| crystal | symmetry | case | method | remark | result |
|---|---|---|---|---|---|
| reaction Ni(acac)2* → Ni(acac)* + acac* on Ni/Si-terminated NiSi(111) precovered with 3.9 CH3 per nm² | - | 1.54 nm² cell, acac: acetylacetonate | rev-vdW-DF2 | this method missed its lab check on clean surfaces' barriers; the path may rise further; a lower path may have been missed; only an estimate, as no saddle converged; DFT didn't follow the whole path | activation energy from the adsorbed reactant 0.37 eV |
| α-cristobalite SiO2(101) surface with 4.9 single silanol groups per nm² | - | band of the Hf-Cl stretch of Cl bonded to Hf (2 modes per cell) at the reacting site after the step O-HfCl3* + H2O2 → O-HfCl2(OOH)* + HCl (earlier: HfCl4 binds at O-H and loses Cl as HCl), cell area 1.6 nm² | DFT (PBEsol) | the product may have lower forms | ⟨d⟩ of the stretching bonds 2.366 Å |
| amorphous indium gallium zinc oxide with an atomic ratio of In:Ga:Zn = 3:1:1 | - | Zn atom (bonded to 4 O at 1.92 to 2.02 Å), pristine, quenched model 5 | HSE06 on r2SCAN geometries | such values missed their lab check; a learned potential made the glass | C_Q (e²qQ/h) of ⁶⁷Zn -19.7 MHz |
| SnO2(110) (rutile), hydroxylated, with 4.7 terminal OH/nm² and 4.7 bridging OH/nm² | - | Zn atom (in C2H5Zn; bonded to C, and to 2 O of the surface) of the adsorbed product of the step O-H* + ZnEt2 → O-ZnEt* + C2H6, areal coverage of 0.78 per square nanometer | r2SCAN ΔSCF on r2SCAN+rVV10 geometries | its lab check passed, but had no case like this; its calibration, in a metal, may not carry over; the product may have lower forms | Zn 2p3/2 core-level binding energy (CLBE, from the surface's pre-adsorption vacuum level, aligned to one measured peak) 1027.23 eV |
| zinc-blende GaSb | F-43m | N on Sb's site, neutral, 1e20 defects/cm³ | PBEsol (partly with r2SCAN force constants) + T-matrix and Boltzmann transport | the same calculation in r2SCAN missed its lab check; the host's gap nearly or wholly closes in this functional; sensitive to a small gap between the defect's levels | phonon thermal conductivity at room temperature with the defect's mass mismatch but unchanged force constants 22.5 W/(m K); LTC at room temperature with the defect modelled solely by changes in interatomic force constants 20.3 W/(m K) |
| amorphous In-Ga oxide (In:Ga = 1:1) | - | Ga atom (with a share of the trapped electrons; neighbours O at 1.82, 1.99, 2.01 and 2.09 Å; nearest metal Ga at 2.40 Å; 2.59 Å from the defect) at interstitial H (charge -1; as a hydroxyl; nearest metals Ga at 2.6 Å, In at 2.6 Å, In at 2.6 Å, Ga at 3.1 Å and In at 3.2 Å) | HSE06 on r2SCAN geometries | such values missed their lab check; a learned potential made the glass; it may ionize in a larger cell; metals trap two of the electrons, and in HSE06 such forms are almost never as stable as charge +1; includes a lasting rearrangement of the glass | ⁷¹Ga quadrupole coupling constant (C_Q) -24.5 MHz; η (EFG) 0.33 |
| Al3Hf | No. 139 | tetragonal D0_22, Al excess of 0.2 at.% | PBEsol + transition-state theory with r2SCAN vibrations | the same calculation in r2SCAN missed its lab check on diffusion in compounds; a lower path may exist | activation energy for net-transport (non-tracer) diffusion of Hf in the basal plane at 300 °C 3.23 eV; common logarithm of the basal-plane net-transport diffusivity (not the tracer value) of hafnium in cm²/s at 100 °C -46.3; common logarithm of the basal-plane net-transport diffusivity (not the tracer value) of hafnium in cm²/s at 300 °C -31.2; common logarithm of the basal-plane net-transport diffusivity (not the tracer value) of hafnium in cm²/s at 400 °C -27.0 |
| lanthanum and molybdenum co-doped ZrO2, monoclinic P21/c polymorph, 12.5% and 6.25% of cation sites respectively | - | unstressed, disorder represented by a single Zr26La4Mo2O64 quasirandom cell | HSE06 on r2SCAN+rVV10 geometries | not checked against measurements; the monoclinic phase is strongly distorted | energy of the highest filled state with respect to the polar Pca2_1 phase's, with the anions as the alignment reference -0.10 eV; CBO with respect to the polar Pca21 phase, aligned at the anions 0.03 eV |
| beta-Ga2O3 | C2/m | C on O's site next to a vacancy of O, charge -1, spin 1/2, on the O site with 3 Ga at a mean 1.91 Å and the O site with 4 Ga at a mean 2.01 Å, about Cs symmetry, nucleus: O with 3 Ga at 1.89 to 1.93 Å, 7.4 Å from the atom with the most spin | DD-PBE0 on HSE06 geometries | this charge is never the stable one | isotropic hyperfine interaction with the oxygen-17 nucleus -3.49 MHz; ¹⁷O anisotropic hfi parameter (A∥ − a)/2 -0.61 MHz; ¹⁷O quadrupolar coupling constant CQ 5.47 MHz; net spin within the atom's Voronoi cell 0.004 electrons |
| α-germanium selenide | - | Bi_Ge defect, best-case growth conditions for incorporation, μ_Bi = -0.42 eV and μ_Ge = 0 eV with the elemental standard states as zero | r2SCAN+rVV10 with HSE06 band edges | the defect may not keep this charge in a larger cell; not checked against measurements | defect formation energy ΔHD,q (q = -2, EF = EV) 3.92 eV |
| an extra Ag atom in phosphosilicate glass with one P to eight Si | - | charge 0, mean over cells | r2SCAN+rVV10 on r2SCAN geometries | not checked against measurements; the glass is a bond-switching model | activation barrier for moving 10 Å from the ground-state site 0.89 eV |
| interfacial Ni in the Ir(111)/N-TiN(111) coincidence interface (N-terminated TiN) | - | one impurity atom per 1.02 nm², near-coincidence match of 16:13 surface cells, in-plane rotation 13.9°, misfit accommodated by straining TiN 0.8% and 0.8% | DFT (PBEsol) | the same calculation in r2SCAN missed its lab check; an idealized interface, with no sites tried inside the TiN | Rice-Wang change in work of separation per solute atom, solute on the TiN fracture surface (negative if embrittling) 0.78 eV |